Computed values

Calculations on an O atom (bonded to 2 Al at 1.66 to 1.70 Å with an angle of 145°; 4.0 Å into the amorphous Al2O3 from the electrode's outer plane) in a stack of Pt(111)/a-Al$_{2}$O$_{3}$/Pt(111) with LAK ΔSCF on r2SCAN geometries (remark: atoms' shifts narrowly missed their lab check; one small model of the interface; the oxide's binding energies are probably too high) yield a core-level O 1s binding energy (from the Fermi level, calibrated to one measured line) of 529.77 eV.
With DFT (r2SCAN), we obtain for Al on Zr's site next to C on O's site in HfZrO4 (Pc) (polar orthorhombic phase, Hf and Zr in alternate (001) planes, charge +3, at a 3-fold site of O, C1 symmetry, local vibrational mode: the highest of 3) a share of the mode's kinetic energy (on the defect's C) of 0.61, a share of the mode's kinetic energy (on an O 1.29 Å from the defect's C) of 0.28 and a share of the mode's kinetic energy (on an O 1.31 Å from the defect's C) of 0.10.
Calculations on Tc replacing Ti in rutile (TiO$_{2}$) (charge +2, spin 1/2, about C2 symmetry, nucleus: O with 1 Tc at 1.74 Å and 2 Ti at 2.20 Å, 1.74 Å from the atom with the most spin) with hybrid DFT (HSE06) yield an isotropic ¹⁷O hyperfine coupling a of 4.18 MHz, an axial ¹⁷O hyperfine coupling b (A∥ = a + 2b) of 2.66 MHz, a quadrupole coupling eQVzz/h of ¹⁷O of -0.87 MHz, a field-gradient asymmetry η of 0.36, a net spin on the atom (in its Voronoi cell) of -0.032 electrons and a net s spin on the atom (in its PAW sphere) of -0.001 electrons.
With ωB97M-V/SMD//B3LYP-D4, we obtain for the reaction in which peracetic acid oxidizes the Si–Sn bond of the SiGeSn model cluster Si(OH)$_{3}$–SnH$_{3}$ in water (3 further explicit waters, etchant at 1 mol/L, a second alternative to the lowest path found, multistep oxidation) (remark: this method missed its lab check) a Gibbs energy barrier at 25 °C (largest rise from the reactants or any minimum reached first) of 74.7 kJ/mol.
With DFT (r2SCAN), we obtain for one extra Os atom in tetragonal iridium oxide IrO$_{2}$ (P4$_{2}$/mnm, No. 136) (on an Ir site, having kicked out the Ir atom) a Bader charge of Os of 1.93 e, a magnetic moment of Os of 0 μB, a relaxation volume of 15.0 Å³, a shortest Os-O distance of 1.88 Å and a shortest Os-Ir distance of 2.44 Å.
With r2SCAN with HSE06 band edges, we obtain for Ni on Al's site in Al8SbAs7 (F-43m) (an ordered alloy, on the 16e site with 3 As + 1 Sb neighbours at a mean 2.49 Å, in the growth that favours it most, with chemical potentials relative to the elements of -0.8 eV for Ni and -0.54 eV for Al) (remark: not checked against measurements) a formation energy with Fermi level at valence band top (charge +1) of 2.20 eV, a formation energy with Fermi level at valence band top (charge 0) of 2.33 eV, a formation energy with Fermi level at valence band top (charge -1) of 3.09 eV, a formation energy with Fermi level at valence band top (charge -2) of 4.91 eV and a formation energy with Fermi level in mid gap of 2.26 eV.
Calculations on Sn-alloyed polar Pca2₁ HfO$_{2}$ with Sn on 6.25% of cation sites ((111) film with ε$_{xx}$ = ε$_{yy}$ = +2% in the film plane, one Hf$_{30}$Sn$_{2}$O$_{64}$ SQS supercell, all polar units switched together via the tetragonal phase) with DFT-PBEsol (remark: not checked against measurements; the tetragonal structure is distorted) yield a switching barrier of 63.1 meV per formula unit, an energy of the reversed state relative to the start, with the dopants left in place of 4.8 meV per formula unit and a spontaneous polarization (half the charge switched along c) of 46.5 μC/cm².
With r2SCAN with semicore states, we obtain for a Ga atom (bonded to 4 O at 1.82 to 1.87 Å) in amorphous In-Ga-Zn oxide (In:Ga:Zn = 3:2:1) (defect-free, quenched sample 5) (remark: such values missed their lab check; a learned potential made the glass) a quadrupole coupling C_Q of ⁷¹Ga of 13.7 MHz.
With ωB97M-V//r2SCAN+rVV10, we obtain for adsorbed W(CO)$_{6}$ on Si(111):CH$_{3}$ with every surface Si site bearing one CH$_{3}$ (molecularly adsorbed at 0.87 per nm²) (remark: not checked against measurements) an adsorption energy (negative if bound) of -0.37 eV.
Calculations on a Si atom (in C5H12CuSi; bonded to 4 C) of the adsorbed product of the step O-H* + Cu(hfac)(vtms) → O-Cu(vtms)* + Hhfac (vtms = vinyltrimethylsilane) on hydroxylated ($\bar{1}$11) surface of monoclinic HfO$_{2}$ with 2.3 terminal and 2.3 bridging OH groups per nm² (areal coverage of 0.76 per square nanometer) with PBEsol ΔSCF on r2SCAN+rVV10 geometries (remark: its lab check passed, but had no case like this; the product may have lower forms) yield a core-level Si 2p3/2 binding energy (from the vacuum level of the adsorbate-free surface, calibrated to one measured line) of 105.35 eV.
Calculations on the reaction Mo(NH3)(PF3)* → Mo(PF3)* + NH3* on Mo/N-terminated β-Mo2N(001) with harmonic transition-state theory on RPBE//rev-vdW-DF2 (remark: the program warned about an electronic state) yield a log10 of the backward rate constant in s⁻¹ (300 °C, per site at unit coverages) of 8.4.
With r2SCAN+rVV10, we obtain for a single Mo adatom on the Al(111) surface whose outermost layer is one-quarter Bi (remark: a lower site may have been missed; the adatom is metastable, as it's lower once it enters or rearranges the surface; the adatom is partly embedded, or the surface buckles under it; the added element's arrangement is assumed) a distance to the nearest Al atom (at its lowest site) of 2.48 Å, a height above the clean surface's outermost atom (at its lowest site) of 0.60 Å and a magnitude of its Hirshfeld spin moment (at its lowest site) of 0.73 μB.
With HSE06+D3(BJ), we obtain for an S vacancy in the near-interface region of amorphous Al$_{2}$O$_{3}$ on a single MoS$_{2}$ layer (1.5 Å deep in single-layer MoS$_{2}$ (interface 2), Mo-coordinated site, CN = 3) (remark: one site in one model; a nearby site is lower; a lower state of another sort isn't counted; a broken-symmetry spin state; this method missed its lab check; includes rebonding) a mass-weighted displacement ΔQ between the charge states (-1/-2) of 2.9 amu^½ Å.
With DFT (r2SCAN), we obtain for vanadium (V, which isn't a vacancy) on C's site in C (Fd-3m) (net spin 0 μB at charge +1 and 1 μB at charge 0) (remark: this method missed its lab check) a transition level above valence band (+1/0) of 0.99 eV and a transition level below conduction band (+1/0) of 3.37 eV.
With transition-state theory with Eckart tunneling on PBE0-D3(BJ)//ωB97X-D3(BJ), we obtain for the gas-phase reaction SiH$_{2}$(N(CH$_{3}$)$_{2}$)(OCH$_{3}$) + CH$_{3}$OH = SiH(N(CH$_{3}$)$_{2}$)(OCH$_{3}$)$_{2}$ + H$_{2}$ (remark: the same calculation in ωB97M-V missed its lab check on rates) a log10 of the rate constant in cm³ molecule⁻¹ s⁻¹ (100 °C, high-pressure limit) of -28.2, a log10 of the rate constant in cm³ molecule⁻¹ s⁻¹ (200 °C, high-pressure limit) of -25.5, a log10 of the rate constant in cm³ molecule⁻¹ s⁻¹ (300 °C, high-pressure limit) of -23.6 and a log10 of the rate constant in cm³ molecule⁻¹ s⁻¹ (400 °C, high-pressure limit) of -22.3.
With rev-vdW-DF2//r2SCAN+rVV10, we obtain for m-ZrO$_{2}$(001) with 7.5 bridging OH nm⁻², after Cl substitution of 3.7 OH nm⁻² (cell area 1.07 nm²) a shift of the vacuum level from the unmodified surface (against the potential deep in the slab) of 0.79 eV.
Calculations on NO adsorbed on Ru(0001) precovered with 1.3 cod per nm² (1.59 nm² cell, cod: 1,5-cyclooctadiene) with rev-vdW-DF2 yield a net Bader charge on the adsorbate of -0.75 e, a work function change on adsorption of 0.16 eV and a highest harmonic wavenumber of the adsorbate of 1340 cm-1.
With transition-state theory on rev-vdW-DF2 on r2SCAN+rVV10 geometries, we obtain for one Ne atom on free-standing graphene with a single C vacancy (remark: not checked against measurements; a lower path may be missing; rough, by a factor of ten or more; no tunnelling) a log10 of the rate of crossing the barrier through the sheet in s⁻¹ (per opening, from the gas at 1 bar, 25 °C) of -106.9 and a log10 of the rate of crossing the barrier through the sheet in s⁻¹ (per opening, from the gas at 1 bar, 400 °C) of -44.0.
Calculations on the reaction CHOH* → COH* + H* on Si-terminated ZrSi2(021) (axes c < a < b) with RPBE//rev-vdW-DF2 yield an activation barrier from the adsorbed reactant of 1.04 eV.
With r2SCAN+rVV10//rev-vdW-DF2, we obtain for BH$_{2}$ adsorbed on the (211) face of rhodium with an existing adlayer of 1.7 acac/nm² (1.78 nm² cell, acac: acetylacetonate) (remark: the same calculation in rev-vdW-DF2 missed its lab check on clean surfaces; an adsorbed state may be short-lived; the slab's lower magnetic state isn't used) a formation energy (against BH3(g) and H2(g)) of -2.78 eV.
Calculations on a pair made of Ga replacing Si and B replacing Si in 4H-SiC (P6$_{3}$mc, No. 186) (lowest-energy configuration for each charge state) with DD-r2SCAN (remark: the pair may not be bound; not checked against measurements) yield a lowest principal value of the elastic dipole (positive if it expands the crystal) (charge -2, Fermi level at the valence band top) of -5.3 eV, a middle principal value of the elastic dipole (positive if it expands the crystal) (charge -2, Fermi level at the valence band top) of -4.2 eV and a highest principal value of the elastic dipole (positive if it expands the crystal) (charge -2, Fermi level at the valence band top) of 3.6 eV.
With HSE06 on r2SCAN geometries, we obtain for a Ga atom (bonded to 5 O; 3.91 Å from the defect) at an O vacancy with one H 2.2 Å away (charge -1; as H on metal; the missing O was bonded to 1 In, 1 Ga and 2 Zn; the metals nearest to the vacant site are Ga at 1.7 Å, Zn at 1.8 Å, Zn at 2.3 Å, In at 2.4 Å and Zn at 2.9 Å) in amorphous InGaZnO$_{4}$ generated with a cooling rate of 3 K/ps (remark: such values missed their lab check; a learned potential made the glass; metals trap two of the electrons, and in HSE06 such forms are almost never as stable as charge +1) a quadrupole coupling C_Q of ⁷¹Ga of -13.4 MHz.
Calculations on the Au interstitial in monoclinic ordered Sc$_{0.125}$Al$_{0.875}$N (Cm, No. 8) (ordered phase of the alloy) with DD-RSH-CAM (remark: a lower state may be missing; spin-orbit coupling matters here, and is left out; less sure for a partly filled d or f shell; a charge may not be stable; this method missed its lab check) yield a transition level above valence band (-2/-3) of 5.90 eV and a transition level below conduction band (-2/-3) of 0.10 eV.
Calculations on the splitting of surface-bound WOF$_{4}$ into adsorbed WOF$_{3}$ and one fluorine adatom on the silicon-terminated (112) face of tetragonal WSi$_{2}$ precovered with 12.1 oxygen atoms per square nanometer (A = 1.24 nm²) with rev-vdW-DF2 (remark: this method missed its lab check on clean surfaces' barriers; the surface itself rearranges; the layer rearranges into a higher form than its reference, and a lower one may exist; the barrier may be too high, as the path starts above the reactants' lowest state; may include a further rebuilding of the surface; DFT didn't follow the whole path; an earlier saddle may be higher) yield a reverse activation barrier from the separately adsorbed products of 1.73 eV.
With r2SCAN+rVV10, we obtain for the reaction W-O + H2S → W-SH + H-O of one molecule with one W-O bond in amorphous WO3 (at one 1.7 Å bond picked for a low transition state, with the attacked W bonded to 4 O, and the leaving O to 1 W) (remark: not checked against measurements; a learned potential made the glass; other bonds change too; its cells are open ones, with large voids; the search is unsure in glasses with a metal) an energy of the molecule beside the bond before it reacts (relative to the free gas and the empty glass) of -0.81 eV.
Calculations on a Ga atom (bonded to 4 O at 1.80 to 1.89 Å) in amorphous In-Ga-O with In:Ga = 1:2 (sample 5, generated by quenching, no defect introduced) with r2SCAN with semicore states (remark: such values missed their lab check; a learned potential made the glass) yield a quadrupole coupling C_Q of ⁷¹Ga of -19.4 MHz.
Calculations on H$_{3}$PO$_{4}$-mediated Ge–Si bond hydrolysis in Ge(OH)$_{3}$–SiH$_{3}$ (SiGe cluster model) in water (3 more waters included explicitly, 1 mol dm⁻³ etchant, proceeds directly with no adduct) with PBE0-D3(BJ)/SMD//B3LYP-D4 (remark: this method missed its lab check) yield a Gibbs energy of the reactant complex relative to the separated reactants (25 °C) of 9.1 kJ/mol, a Gibbs energy of the transition state relative to the separated reactants (Ge-O forms, Ge-Si breaks and 3 H transfers, 25 °C) of 171.9 kJ/mol and a Gibbs energy of the product complex relative to the separated reactants (25 °C) of 2.5 kJ/mol.
With DFT-PBEsol, we obtain for a single Ir atom adsorbed on monolayer 1T-HfS$_{2}$ (remark: the same calculation in r2SCAN+rVV10 missed its lab check on barriers) a hopping diffusion barrier in the easiest direction of 0.613 eV.
With DFT (r2SCAN), we obtain for an O atom (bonded to 2 In and 1 Ga; 3.21 Å from the defect) at an O vacancy holding one H (charge -1; as H on metal; the missing O was bonded to 2 In and 1 Ga; nearest metals In at 1.8 Å, In at 1.8 Å, Ga at 2.1 Å, In at 3.1 Å and Ga at 3.2 Å) in amorphous In-Ga-Zn oxide (In:Ga:Zn = 4:2:3) (remark: such values missed their lab check; a learned potential made the glass; it may ionize in a larger cell; metals trap two of the electrons, and in HSE06 such forms are almost never as stable as charge +1) a quadrupole coupling C_Q of ¹⁷O of 1.84 MHz and a field-gradient asymmetry η of 0.68.
With harmonic transition-state theory on r2SCAN+rVV10//rev-vdW-DF2, we obtain for bond cleavage in Ti(CH$_{3}$)Cl$_{3}$* giving Ti(CH$_{3}$)Cl$_{2}$* + Cl* on Si-terminated C54-TiSi$_{2}$(111) after preadsorption of 5.9 I atoms nm⁻² (A = 1.36 nm²) (remark: the same calculation in rev-vdW-DF2 missed its lab check on clean surfaces' barriers; an adsorbed state may be short-lived; the layer has a lower arrangement that the search missed; may be too fast, as any rise to the separated fragments isn't counted) a log10 of the forward rate constant in s⁻¹ (200 °C) of 7.9, a log10 of the forward rate constant in s⁻¹ (300 °C) of 8.6 and a log10 of the forward rate constant in s⁻¹ (400 °C) of 9.0.
With harmonic transition-state theory on r2SCAN+rVV10//rev-vdW-DF2, we obtain for the reaction CF3C(O)CC(CF3)O* → CF2C(O)CC(CF3)O* + F* on Al/Cu-terminated η2-CuAl(001) (axes b < c < a) (remark: the same calculation in rev-vdW-DF2 missed its lab check on barriers) a log10 of the forward rate constant in s⁻¹ (200 °C) of 10.6, a log10 of the forward rate constant in s⁻¹ (300 °C) of 11.0, a log10 of the forward rate constant in s⁻¹ (400 °C) of 11.2 and a log10 of the backward rate constant in s⁻¹ (300 °C, per site at unit coverages) of -6.5.
Calculations on Zn on Ga's site next to a vacancy of Ga in wurtzite GaN (P63mc) (net spin 0 μB at charge 0 and 1 μB at charge -1, in a metastable form at charge -1) with DD-r2SCAN (remark: the same atoms are lower as another defect) yield a transition level above valence band (0/-1) of 2.17 eV and a transition level below conduction band (0/-1) of 1.52 eV.